Computed values

Task: estimate the r2SCAN with spin-orbit coupling result for AlIn₂AsTe₃ (No. 25).
Answer: Rashba coefficient of the valence edge in r2SCAN 1.41 eV Å and valley splitting of the valence edge in r2SCAN 0.000 meV

Task: estimate the r2SCAN with spin-orbit coupling result for InPb₃PSe₃ (No. 160).
Answer: Rashba coefficient of the valence edge in r2SCAN 1.13 eV Å and valley splitting of the valence edge in r2SCAN 0.000 meV

Q: What does r2SCAN with spin-orbit coupling give for cinnabar-type mercury selenide?
A: The Rashba coefficient of the valence edge in r2SCAN is 0.31 eV Å and the valley splitting of the valence edge in r2SCAN is 0.000 meV.

Q: What does r2SCAN with spin-orbit coupling give for lead hafnate (No. 108)?
A: The Rashba coefficient of the valence edge in r2SCAN is 0.36 eV Å and the valley splitting of the valence edge in r2SCAN is 0.000 meV.

Q: What does r2SCAN with spin-orbit coupling give for InPb₃S₃Br (No. 156)?
A: The Rashba coefficient of the valence edge in r2SCAN is 0.64 eV Å and the valley splitting of the valence edge in r2SCAN is 0.000 meV.

Q: What does r2SCAN with spin-orbit coupling give for In₂Pb₃Se₃Cl₂ (No. 160)?
A: The Rashba coefficient of the valence edge in r2SCAN is 1.06 eV Å and the valley splitting of the valence edge in r2SCAN is 0.000 meV.

Q: What does r2SCAN with spin-orbit coupling give for IrSbS (No. 29)?
A: The Rashba coefficient of the valence edge in r2SCAN is 1.04 eV Å and the valley splitting of the valence edge in r2SCAN is 0.000 meV.

Q: What does r2SCAN with spin-orbit coupling give for intermetallic Na₃YBi₂ (No. 31)?
A: The Rashba coefficient of the valence edge in r2SCAN is 0.14 eV Å and the valley splitting of the valence edge in r2SCAN is 0.000 meV.

Task: estimate the r2SCAN with spin-orbit coupling result for thallium bismuth selenide (No. 156).
Answer: Rashba coefficient of the valence edge in r2SCAN 1.56 eV Å and valley splitting of the valence edge in r2SCAN 0.000 meV